Computed values

zinc-blende AlP, germanium atom occupying an aluminum lattice site (Ge_Al), charge +1, defect conc. 1E20 cm-3, w/o free-carrier scattering | HSE06 (partly with r2SCAN force constants) + T-matrix and Boltzmann transport (remark: the same calculation in r2SCAN missed its lab check on dopants that give free carriers; the defect's scattering is probably a little low) | 200 K lattice thermal conductivity: 94.9 W/(m K) | 400 K lattice thermal conductivity: 49.9 W/(m K) | 600 K lattice thermal conductivity: 34.0 W/(m K)
ZnInGaO4 (space group R3m), Ta on Zn's site, ordered model, charge +3, no free-carrier scattering, 1e20 defects/cm³, averaged over directions | HSE06 (partly with r2SCAN force constants) + T-matrix and Boltzmann transport (remark: the same calculation in r2SCAN missed its lab check on dopants that give free carriers; the defect's scattering is probably a little low; the real, disordered material conducts heat much less well) | 200 K lattice thermal conductivity: 25.1 W/(m K) | 400 K lattice thermal conductivity: 12.7 W/(m K) | 600 K lattice thermal conductivity: 8.71 W/(m K)
3C-SiC (space group F-43m), Ca on Si's site, charge +1, 3 unpaired electrons, no free-carrier scattering, 1e20 defects/cm³ | PBEsol (partly with r2SCAN force constants) + T-matrix and Boltzmann transport (remark: the same calculation in r2SCAN missed its lab check on dopants that give free carriers; the defect's scattering is probably a little low; leaves out scattering by the defect's spin or reorientation; may not be converged in the phonon mesh; from a small supercell, whose images affect the defect strongly) | 200 K lattice thermal conductivity: 232 W/(m K) | 400 K lattice thermal conductivity: 144 W/(m K) | 600 K lattice thermal conductivity: 106 W/(m K)
cassiterite (SnO2), O vacancy, neutral defects, 1 × 10²⁰ cm⁻³, directionally averaged | HSE06 (partly with r2SCAN force constants) + T-matrix and Boltzmann transport (remark: the same calculation in r2SCAN missed its lab check; a lower structure may have been missed; this charge state may not be the stable one) | 200 K lattice thermal conductivity: 39.8 W/(m K) | 400 K lattice thermal conductivity: 22.4 W/(m K) | 600 K lattice thermal conductivity: 15.7 W/(m K)
diamond (C), substitutional beryllium (Be_C), charge -2, defect conc. 1E20 cm-3, w/o free-carrier scattering | PBEsol (partly with r2SCAN force constants) + T-matrix and Boltzmann transport (remark: the same calculation in r2SCAN missed its lab check on dopants that give free carriers; from a small supercell, whose images affect the defect strongly) | 200 K lattice thermal conductivity: 2830 W/(m K) | 400 K lattice thermal conductivity: 950 W/(m K) | 600 K lattice thermal conductivity: 666 W/(m K)
2H-AlN, manganese in an interstitial position (Mn_i), q = +1, defect density 1×10²⁰ cm⁻³, without phonon-carrier scattering, orientational average | r2SCAN + T-matrix and Boltzmann transport (remark: this method missed its lab check on dopants that give free carriers; the defect's scattering is probably a little low) | 200 K lattice thermal conductivity: 275 W/(m K) | 400 K lattice thermal conductivity: 139 W/(m K) | 600 K lattice thermal conductivity: 95.6 W/(m K)
corundum (Al2O3), phosphorus atom occupying an oxygen lattice site (P_O), uncharged, 1 unpaired spin per defect, 1×10^20 defects per cm³, mean over directions | r2SCAN + T-matrix and Boltzmann transport (remark: this method missed its lab check; leaves out scattering by the defect's spin or reorientation) | 200 K lattice thermal conductivity: 48.7 W/(m K) | 400 K lattice thermal conductivity: 21.9 W/(m K) | 600 K lattice thermal conductivity: 15.0 W/(m K)
β-Ga2O3, phosphorus atom occupying an oxygen lattice site (P_O), P off-center from the threefold O site adjoining two tetrahedrally coordinated Ga, charge state -1, at 1×10²⁰ defects cm⁻³, direction-averaged, excluding scattering by free carriers | PBEsol (partly with r2SCAN force constants) + T-matrix and Boltzmann transport (remark: the same calculation in r2SCAN missed its lab check on dopants that give free carriers; the defect's scattering is probably a little low) | 200 K lattice thermal conductivity: 19.6 W/(m K) | 400 K lattice thermal conductivity: 10.1 W/(m K) | 600 K lattice thermal conductivity: 6.94 W/(m K)
3C-GaP, carbon atom occupying a phosphorus lattice site (C_P), charge -1, defect conc. 1E20 cm-3, w/o free-carrier scattering | PBEsol (partly with r2SCAN force constants) + T-matrix and Boltzmann transport (remark: the same calculation in r2SCAN missed its lab check on dopants that give free carriers; the defect's scattering is probably a little low) | 200 K lattice thermal conductivity: 109 W/(m K) | 400 K lattice thermal conductivity: 51.6 W/(m K) | 600 K lattice thermal conductivity: 32.5 W/(m K)
diamond cubic Si (space group Fd-3m, no. 227), hydrogen in an interstitial position (H_i), charge -1, defect conc. 1E20 cm-3, w/o free-carrier scattering | PBEsol (partly with r2SCAN force constants) + T-matrix and Boltzmann transport (remark: the same calculation in r2SCAN missed its lab check on dopants that give free carriers; from a small supercell, whose images affect the defect strongly) | 200 K lattice thermal conductivity: 163 W/(m K) | 400 K lattice thermal conductivity: 71.6 W/(m K) | 600 K lattice thermal conductivity: 46.3 W/(m K)
zinc-blende InP, aluminum atom occupying an indium lattice site (Al_In), neutral defects at 1e20 cm⁻³ | PBEsol (partly with r2SCAN force constants) + T-matrix and Boltzmann transport (remark: the same calculation in r2SCAN missed its lab check) | 200 K lattice thermal conductivity: 41.5 W/(m K) | 400 K lattice thermal conductivity: 21.7 W/(m K) | 600 K lattice thermal conductivity: 13.9 W/(m K)
MgO (space group Fm-3m), Hf on Mg's site, charge +2, no free-carrier scattering, 1e20 defects/cm³ | PBEsol (partly with r2SCAN force constants) + T-matrix and Boltzmann transport (remark: the same calculation in r2SCAN missed its lab check on dopants that give free carriers; the defect's scattering is probably a little low) | 200 K lattice thermal conductivity: 47.1 W/(m K) | 400 K lattice thermal conductivity: 28.1 W/(m K) | 600 K lattice thermal conductivity: 19.3 W/(m K)